Sc2ON (R-3m) by r2SCAN meta-GGA → heat of formation -2.77 eV/atom